Compound	System	Theory	Remark	Log10 of the rate constant in cm³ molecule⁻¹ s⁻¹ (100 °C, high-pressure limit)	Log10 of the rate constant in cm³ molecule⁻¹ s⁻¹ (200 °C, high-pressure limit)	Log10 of the rate constant in cm³ molecule⁻¹ s⁻¹ (300 °C, high-pressure limit)	Log10 of the rate constant in cm³ molecule⁻¹ s⁻¹ (400 °C, high-pressure limit)
gas-phase abstraction pathway from MoOCl₃ + H to MoOCl₂ + HCl	-	transition-state theory with Eckart tunneling on CCSD(T)//ωB97X-D3(BJ)	not checked against measurements; its basis overbinds saddles with such heavy atoms, so the barrier is probably too low	-13.9	-13.2	-12.7	-12.4
gas-phase formation of TaHCl₄ and SiCl(CH₃)₃ from TaCl₅ and SiH(CH₃)₃ via ligand exchange	-	transition-state theory with Eckart tunneling on ωB97M-V//ωB97X-D3(BJ)	not checked against measurements	-21.4	-20.0	-19.1	-18.4
the gas-phase reaction Si(OCH3)3(CH2CH2CH3) + cyclo[CH2SiH2CH2SiH2] → Si(OCH3)2(CH2CH2CH3)(CH2SiH2CH2SiH2OCH3)	second reactant: a molecular model of a carbosilane ring of two Si; surface modeled: a low-k organosilicate	transition-state theory with Eckart tunneling on PBE0-D3(BJ)//ωB97X-D3(BJ)	not checked against measurements	-38.0	-33.5	-30.6	-28.4
gas-phase conversion of MoOF₄ to MoO(SiH₃)F₃ via silylation by SiH₄ with release of HF	-	transition-state theory with Eckart tunneling on r2SCAN-D4//ωB97X-D3(BJ) (ωB97X-V for some structures)	not checked against measurements	-36.6	-31.6	-28.2	-25.8
gas-phase abstraction Ru(EtCp)(dmpd) + OH → Ru(cyclo[C(CH2CH2)CHCHCHCH])(dmpd) + H2O	dmpd: 2,4-dimethylpentadienyl	transition-state theory with Eckart tunneling on PW6B95-D3(BJ)//ωB97X-D3(BJ)	not checked against measurements; overstated, as the saddle lies below the reactants; the pair may be trapped as a complex	-10.7	-11.3	-11.6	-11.9
gas-phase ligand exchange SiCl4 + SiH2Cl2 → SiHCl3 + SiHCl3	-	transition-state theory with Eckart tunneling on PBE0-D3(BJ)//ωB97X-D3(BJ)	not checked against measurements	-38.2	-33.2	-30.0	-27.7
the gas-phase reaction SiCl3(CH2CH2CH3) + SiH(OSiH3)3 → Si(OSiH3)3(SiCl2(CH2CH2CH3)) + HCl	second reactant: a molecular model of a hydride; surface modeled: silica	transition-state theory with Eckart tunneling on r2SCAN-D4//ωB97X-D3(BJ)	not checked against measurements	-46.6	-40.1	-35.9	-32.8
gas-phase reaction Si(CH3)3(N(CH3)2) + Si(OCH3)(OSiH3)3 → Si(CH3)3(OCH3) + Si(OSiH3)3(N(CH3)2)	second reactant: a molecular model of a methoxy group; surface modeled: silica	transition-state theory with Eckart tunneling on PW6B95-D3(BJ)//ωB97X-D3(BJ)	not checked against measurements; part of the path wasn't followed, so the barrier may be higher	-28.8	-26.8	-25.5	-24.5
gas-phase reaction between RhCl(PF₃)₂ and SiH₂ yielding the insertion product Rh(SiH₂Cl)(PF₃)₂	-	transition-state theory with Eckart tunneling on PBE0-D3(BJ)//ωB97X-D3(BJ)	the same calculation in ωB97M-V missed its lab check on rates; in ωB97M-V at 300 °C it's limited by collisions, so only an upper bound; overstated, as the saddle lies below the reactants; may be far slower at low pressure	-9.4	-9.3	-9.3	-9.2
gas-phase conversion of GaF₃ to Ga(SiH₃)F₂ via silylation by Si₂H₆ with release of SiH₃F	-	transition-state theory with Eckart tunneling on r2SCAN-D4//ωB97X-D3(BJ)	not checked against measurements	-17.3	-16.6	-16.2	-15.8
gas-phase reaction MoCl5 + Si(NH2)4 → Mo(NH2)Cl4 + SiCl(NH2)3	second reactant: a molecular model of an amino group; surface modeled: silicon nitride	transition-state theory with Eckart tunneling on PBE0-D3(BJ)//ωB97X-D3(BJ)	not checked against measurements; a lower saddle may exist; overstated, as the saddle lies below the reactants	-15.8	-15.9	-15.9	-15.9
gas-phase reaction MoOF4 + cyclo[OSiH2OSiH2] → MoO(OSiH2OSiH2F)F3	second reactant: a molecular model of a siloxane ring of two Si; surface modeled: silica	transition-state theory with Eckart tunneling on PBE0-D3(BJ)//ωB97X-D3(BJ)	not checked against measurements; overstated, as the saddle lies below the reactants	-11.5	-12.1	-12.5	-12.7